kochkarite (PbBi<sub>4</sub>Te<sub>7</sub>), point defect V<sub>Te</sub><sup>×</sup> (site 3 of 4), 36-atom simulation cell by PBE+D3(BJ) → average nearest-neighbor outward relaxation at the defect site -0.209 Å, maximum host-atom displacement 0.219 Å
TaNbV<sub>2</sub>O<sub>10</sub> in Pm, #6, point defect v<sub>O</sub><sup>×</sup> (site 8 of 8), 28-atom simulation cell by PBE → average nearest-neighbor outward relaxation at the defect site 0.333 Å, maximum host-atom displacement 0.358 Å
GaNbS<sub>2</sub>Se<sub>2</sub> in Pm, #6, point defect V<sub>Ga</sub><sup>×</sup>, 24-atom simulation cell by r²SCAN+D3(BJ) → average nearest-neighbor outward relaxation at the defect site -0.172 Å, maximum host-atom displacement 0.627 Å
Al<sub>2</sub>PSb in P3m1, #156, point defect Sb<sub>P</sub><sup>×</sup>, 36-atom simulation cell by r²SCAN → average nearest-neighbor outward relaxation at the defect site 0.201 Å, maximum host-atom displacement 0.218 Å
CuAl<sub>7</sub> in C2/m, #12, point defect Cu<sub>Al</sub><sup>×</sup> (site 2 of 4), 32-atom simulation cell by PBEsol → average nearest-neighbor outward relaxation at the defect site -0.040 Å, maximum host-atom displacement 0.106 Å
In3Ga2Al3N8 in P3m1, neutral Al-on-Ga antisite (site 2 of 2), 48-atom cell by r²SCAN → average nearest-neighbor outward relaxation at the defect site -0.054 Å, maximum host-atom displacement 0.061 Å
Mg2Si in Fm-3m, neutral Mg vacancy, 24-atom cell by r²SCAN → average nearest-neighbor outward relaxation at the defect site 0.049 Å, maximum host-atom displacement 0.124 Å
TaNbN<sub>2</sub> in P-6m2, #187, point defect V<sub>N</sub><sup>×</sup>, 36-atom simulation cell by PBEsol → average nearest-neighbor outward relaxation at the defect site 0.010 Å, maximum host-atom displacement 0.014 Å
YScO3 in P-1, neutral Y vacancy, 30-atom cell by r²SCAN → average nearest-neighbor outward relaxation at the defect site 0.276 Å, maximum host-atom displacement 1.155 Å
monoclinic ordered InTe₀.₁₂₅Se₀.₁₂₅S₀.₇₅ in Cm, #8, neutral In vacancy (site 3 of 6), supercell size: 32 atoms by PBE → average nearest-neighbor outward relaxation at the defect site 0.220 Å, maximum host-atom displacement 0.717 Å
WMoN<sub>2</sub> in P3m1, #156, point defect V<sub>Mo</sub><sup>×</sup> (site 2 of 2), 32-atom simulation cell by PBE → average nearest-neighbor outward relaxation at the defect site -0.024 Å, maximum host-atom displacement 0.147 Å
CdZn<sub>4</sub>S<sub>5</sub> in Cm, #8, point defect V<sub>Zn</sub><sup>×</sup> (site 4 of 4), 30-atom simulation cell by PBE → average nearest-neighbor outward relaxation at the defect site 0.011 Å, maximum host-atom displacement 0.089 Å